Calculated properties

* ordered Mg0.25Zn0.75Se (P-43m), Nb-for-Mg substitution (Nb_Mg), an ordered alloy: G₀W₀@r²SCAN + r²SCAN relaxation energies (remark: less sure for a partly filled d or f shell; an unsure finite-size correction; the host's gap may be too narrow; not converged with the cell's size; not checked against measurements) triple donor level (2+/3+) above Ev 0.59 eV
* InGaZnO4 (P2/m), Al on Ga's site next to a vacancy of Zn, with its cations ordered, net spin 0 μB at charge 0 and 1 μB at charge -1, in a metastable form at charge 0: HSE (remark: one charge is never the lowest (negative U); may be a broken-symmetry spin state; such values missed their lab check) Franck–Condon energy EFC in final charge state 0, from the ground-state geometry of initial charge state -1 0.73 eV, Franck–Condon energy EFC in final charge state -1, from the ground-state geometry of initial charge state 0 1.14 eV
* unsupported 6-cation-layer (100) slab cleaved from ferroelectric o-HfO2 (Pca21), polar axis c, with 2 NH3 taken up on each face per 25 Å² cell: HSE06 on r²SCAN+rVV10 geometries (remark: not checked against measurements; the lowest empty level may be a vacuum state; it may have no barrier to the lower form; sensitive to the arrangement of H; only metastable; the k-mesh can miss a band edge) electron affinity averaged over both surfaces 0.61 eV, calculated VBM–CBM gap (counting any surface states) 4.44 eV
* lone nitrogen adatom on monolayer WS2: rev-vdW-DF2 (remark: the same calculation in r2SCAN+rVV10 missed its lab check on barriers; the adatom is metastable, as it's lower once it enters or rearranges the surface; it may sink or react before it hops; the saddle lies beneath the surface) hopping barrier along the easiest diffusion direction 1.468 eV
* Ge(110), with one F on each top Ge atom, etch step (*Ge)GeF3 + Br(g) → *Ge• + GeBrF3(g) (Br• breaking the last Ge-Ge back bond; once the site has reacted with 2 F2), 1.36 nm² cell: rev-vdW-DF2//r²SCAN+rVV10 (remark: r2SCAN+rVV10 missed its lab check on barriers; semilocal DFT tends to lower or remove radicals' barriers; without the halogen atom's spin-orbit coupling) transition-state energy vs. reactants at infinite separation -0.02 eV
* wurtzite ZnO (P63mc), P on O's site, net spin 0 μB at charge +1 and 1 μB at charge 0: HSE (remark: one charge is never the lowest (negative U); a lower electronic state was found; such values missed their lab check) Franck–Condon energy EFC in final charge state +1, from the ground-state geometry of initial charge state 0 1.19 eV
* corundum (Al2O3), interstitial Ni (Ni_i), charge +1, spin 1/2, about Ci symmetry, nucleus: Al with 6 O at 1.84 to 1.97 Å, 3.67 Å from the atom with the most spin, mean of 2 alike: HSE aluminum-27 nuclear quadrupole coupling eQV_zz/h 2.07 MHz, EFG asymmetry parameter η 0.82, atomic spin population (Voronoi partitioning) 0.001 electrons, p-projected spin magnetization within the atom's PAW sphere 0.001 electrons
* indium gallium oxide (amorphous, 1 In per 2 Ga), O atom (bonded to 3 In and 1 Ga; 3.27 Å from the defect) at an O vacancy (charge +2; the missing O was bonded to 1 In and 2 Ga; nearest metals In at 2.4 Å, Ga at 2.5 Å, Ga at 2.6 Å, Ga at 2.8 Å and Ga at 3.2 Å): HSE06 on r²SCAN geometries (remark: such values missed their lab check; a learned potential made the glass; includes a lasting rearrangement of the glass) C_Q(¹⁷O) -1.31 MHz
* bond scission step c-[C(CO)CCHCHCH]* → c-[CCCHCHCH]* + CO* on Pt(111): rev-vdW-DF2 C···C distance in the TS, breaking bond 2.22 angstrom, ν_imag of the transition state (magnitude, slab frozen) 430 1/cm, total net Bader charge of the adsorbed species in the TS geometry -0.18 e, ΔZPE‡ (forward) -0.07 eV
* Si–O bond-breaking reaction of the OH⁻ anion with the silylated oxide or low-κ film model cluster Si(CH2Cl)(CH3)2-OSiH3 in water, 3 further explicit waters, etchant at 1 mol/L, associative path: ωB97M-V/C-PCM//B3LYP-D4 (remark: this method missed its lab check) G_rel of the reactant complex (RC) at 25 °C, with the infinitely separated reactants set to zero 40.2 kJ mol⁻¹, ΔG of TS1 for Si-O bond formation at 25 °C with respect to the separate reactants 60.8 kJ mol⁻¹, ΔG(INT) vs. separated reactants (adduct, 25 °C) 47.5 kJ mol⁻¹, ΔG‡(TS2) with respect to the separated reactants for Si–O bond scission at 25 °C 55.8 kJ mol⁻¹, ΔG of the product complex vs. separated reactants (25 °C) -0.9 kJ mol⁻¹
* acac-release step BH2OC(CH3)(CHC(CH3)(O))* ⟶ acac* + BH2* at the Ir(100) surface, acac: acetylacetonate: optB88-vdW//rev-vdW-DF2 (remark: the same calculation in rev-vdW-DF2 missed its lab check; the barrier may be far too high, as the path may not begin at the reactant's lowest pose; a reactant or product has no intact minimum; further bonds break past the saddle) Ea,app (from the gas-phase reactant) -0.79 eV
* bare TiN(100), ordered monolayer of the alkyne C12H5F17 (R-C≡CH → RCC* + ½ H2, R = 1H,1H,2H,2H-perfluorodecyl): rev-vdW-DF2 (remark: not checked against measurements; a small difference, which magnifies errors) ΔE per added molecule (2.80 → 3.20 molecules/nm², ΔE < 0 favorable) -0.7 eV, ΔE per added molecule (3.20 → 3.74 molecules/nm², ΔE < 0 favorable) -0.9 eV
* clean anatase TiO2(101), C atom (bonded to 3 H and N; one of 2 alike) of intact adsorbed HNMe2, coverage 0.86 per nm²: r²SCAN on r²SCAN+rVV10 geometries ground-state QTAIM charge of C 0.37 e, net Bader charge of the core-ionized carbon atom, core-hole charge included -0.79 e, number of electrons gained by the adsorbate on core-hole formation from Bader analysis, which overestimates the charge transfer 0.12
* ScAl (Pm-3m), free-standing 0.48 nm thick (110) film, 2 atomic layers: PBEsol on rescaled r²SCAN geometries (remark: this method missed its lab check on elements' work functions) work function Φ 3.40 eV
* TaSi2 (P6_222), vacancy-mediated Y diffusion, on Ta's site, paired with a vacancy of Ta: optB86b-vdW on r²SCAN geometries (remark: the same calculation in r2SCAN missed its lab check; an upper bound) diffusion activation energy at constant vacancy concentration 5.36 eV
* SiH3(NMe2) adsorbed on bare tetragonal SrTiO3(001), SrO-ended, coverage 0.83 per nm², intact: ωB97M-V//r²SCAN+rVV10 (remark: not checked against measurements; the real surface's reconstruction is left out) adsorption energy, negative when adsorption is favourable -2.15 eV
* bare W(110) surface, O atom (in C4H10AlO; bonded to C and Al, and to W of the surface) of the adsorbed product of the step AlMe2(OiPr) → AlMe(OiPr)* + Me*, coverage 0.88 per nm²: r²SCAN ΔSCF on r²SCAN+rVV10 geometries (remark: its lab check passed, but had no case like this; the product may have lower forms) binding energy of the O 1s photoemission line (zero at the Fermi level, calibrated using one measured line) 531.65 eV
* oxidation of Si(OH)3-GeH3 (cluster model of SiGe) at the Si-Ge bond by CH₃CO₃H in the presence of HF in water, 3 further explicit waters, etchant at 1 mol/L, its parts already together, multistep oxidation: ωB97M-V/SMD//B3LYP-D4 (remark: this method missed its lab check) G_rel of the reactant complex (RC) at 25 °C, with the infinitely separated reactants set to zero 15.6 kJ mol⁻¹, ΔG_TS1 referenced to the separate reactants (Si–O bond making and H transfer, T = 25 °C) 68.8 kJ mol⁻¹, ΔG(INT) vs. separated reactants (adduct, 25 °C) 60.5 kJ mol⁻¹, Gibbs free energy of TS2 (Ge–O bond formation, Si–Ge and O–O bond cleavage) relative to the separated reactants at 25 °C 85.5 kJ mol⁻¹, ΔG of the product complex vs. separated reactants (25 °C) -479.6 kJ mol⁻¹
* TaC (Fm-3m), interstitial S (S_i), most stable site, S takes a site of C and pushes that atom out, S next to 1 C and 6 Ta, host C displaced off the lattice sites, S taken from H2S with release of H2: PBEsol on rescaled r²SCAN geometries (remark: not checked against measurements; the small cell strains the interstitial, raising its energy) solution energy E_sol excluding zero-point energy 7.20 eV, solution energy E_sol with r²SCAN ZPE 7.14 eV
* ordered Mg0.5Zn0.5Se (P-4m2), interstitial Na (Na_i), an ordered alloy, with the pure elements as reservoirs: rev-vdW-DF2 with HSE06 band edges (remark: a lower state may be missing; not checked against measurements) defect formation energy with EF halfway between the VBM and CBM -0.20 eV, defect charge state q (EF at midgap) 1 e
* the aqueous cleavage of the Si-N bond of SiF3-N(SiH3)2 (a cluster model of silicon nitride) by OH⁻, 4 further explicit waters, etchant at 1 mol/L, associative path: ωB97M-V/C-PCM//B3LYP-D4 (remark: this method missed its lab check; the change with temperature is unreliable; ωB97M-V's Si-N barriers are far below those from measured etch rates) log10 of the pseudo-first-order Eyring rate constant per bond in s⁻¹ at 80 °C and 1 mol/L etchant 0.6
* polar orthorhombic (Pca21) Hf0.25Zr0.75O2 with Ca on 6.25% of the cation sites and compensating vacancies on 3.12% of the O sites, stress-free, one quasi-random Zr23Hf7Ca2O62 cell: HSE (remark: not checked against measurements) unit-cell edge length a 5.270 angstrom, lattice constant b 5.057 angstrom, c-axis lattice parameter 5.118 angstrom
* rhombohedral perovskite LaAlO3, Er-for-Al substitution (Er_Al), with the pure elements as reservoirs: rev-vdW-DF2 with HSE06 band edges (remark: the guest's 4f shell is frozen; not checked against measurements) defect formation energy with EF halfway between the VBM and CBM 1.94 eV, defect charge state q (EF at midgap) 0.00 e
* the aqueous oxidation of the Si-Sb bond of Si(OH)3-SbH2 (a cluster model of antimony-doped silicon) by peracetic acid, 3 further explicit waters, etchant at 1 mol/L, a third alternative to the lowest path found, multistep oxidation: PBE0-D3(BJ)/SMD//B3LYP-D4 (remark: this method missed its lab check; rough, as a constrained structure stands in for a saddle) Gibbs free energy barrier at 25 °C (largest rise from the reactants or any preceding minimum) 68.3 kJ mol⁻¹
* sinoite (Si2N2O), C–C complex (C_N–C_N), charge -1, spin 1/2, about C1 symmetry, nucleus: Si with 1 O at 1.64 Å, 2 N at 1.74 to 1.75 Å and 1 C at 1.76 Å, 4.47 Å from the atom with the most spin: r²SCAN on HSE06 geometries atomic spin population (Voronoi partitioning) 0.018 electrons
* Pt vacancy on Si-terminated I4/mmm Pt2Si(110), ideal cut, lowest-energy termination: RPBE (remark: the same calculation in r2SCAN missed its lab check on pure metals' adatoms; may not be converged with the cell's size) Em (⊥ [-110]) 1.06 eV, sum of formation and migration energies for diffusion across [-110], stoichiometric composition at 300 °C 1.55 eV
* single Mg atom on freestanding 1T-HfSe2 monolayer with two Se vacancies at nearest sites on opposite faces: HSE06+rVV10 on r²SCAN+rVV10 geometries (remark: the same calculation in r2SCAN+rVV10 missed its lab check; the empty opening is metastable) E_ads at the most favorable site, referenced to the isolated atom, positive for binding 1.53 eV, ETS (through-sheet penetration, free atom = 0) -0.33 eV, lowest-energy-site energy with respect to an adatom on the pristine monolayer -0.45 eV, transition-state energy for passing through the sheet, relative to an adatom on the pristine sheet 0.75 eV
* rutile TiO2 with 2 Ti replaced by Sc and 1 oxygen vacancy in a supercell of 8 formula units, lowest arrangement found, (101) film clamped to the lattice of MoO2, space group P1, the ideal rutile cell's axes: GGA-PBEsol (remark: not checked against measurements; the film keeps a shear from its dopants' order) unit-cell edge length a 4.631 angstrom, lattice parameter b 4.849 angstrom, c-axis lattice constant 3.020 angstrom
* Zn2SnO4 (P4122) with Hf on 3.12% of the Zn sites (7.7×10²⁰ cm⁻³), periodic array of neutral dopants, site beside 6 O, at the undoped r2SCAN lattice, no spin-orbit coupling: r²SCAN (remark: the same calculation in HSE06 missed its lab check) calculated carrier-induced bandgap shift at matched electron density (undoped host, uniform neutralising background) -0.021 eV, optical bandgap increase of the undoped host with as many excess electrons in a homogeneous neutralizing background 1.361 eV, conductivity effective mass of the undoped host with an equal electron concentration in jellium 0.469 m0, intraband plasma frequency of the pure host at equal electron doping with a homogeneous neutralizing background 2.13 eV
* SiBrCH3 on the Sc/Si-terminated ScSi(010) surface (c < a < b setting): optB88-vdW//rev-vdW-DF2 (remark: the same calculation in rev-vdW-DF2 missed its lab check; some starts fell apart, so it may be short-lived) E_f (vs. CH4(g), SiH4(g), HBr(g), H2(g)) -0.26 eV
* 4H-SiC (P6_3mc), Mg–C complex (Mg_Si–C_i), 4H polytype, charge -1, spin 1/2, on the quasi-cubic site of Si, about Cs symmetry, nucleus: C with 1 C at 1.27 Å, 2 Si at 1.79 to 1.95 Å and 1 Mg at 2.22 Å, part of the defect and with the most spin, mean of 2 alike: HSE isotropic ¹³C hyperfine coupling constant 86.2 MHz, ¹³C anisotropic hyperfine parameter b (A∥ = a + 2b) 28.0 MHz, atomic spin population (Voronoi partitioning) 0.283 electrons, site-projected net spin of s character (PAW sphere) 0.015 electrons, p-projected spin magnetization within the atom's PAW sphere 0.139 electrons
* the reaction MoI4* → MoI3* + I* on Si-terminated tetragonal MoSi2(112) precovered with 4.0 N(CH3)2 per nm², 1.24 nm² cell: RPBE//rev-vdW-DF2 (remark: the saddle has no imaginary mode on a rigid slab; the layer rearranges into a higher form than its reference, and a lower one may exist) Ea,app (from the gas-phase reactant) 2.20 eV